Task: estimate the TASK result for oxygen vacancy with incorporated nitrogen near the interface between amorphous La2O3 and the amorphous SiO2 beneath it (0.5 Å from interface 1 on the amorphous La2O3 side) (remark: one site in one model; shallow levels aren't counted; includes a wider rearrangement of the stack).
Answer: stable charge state at the VBM of amorphous La2O3 2 e and thermodynamically stable charge state for E_F at the a-La2O3 CBM -1 e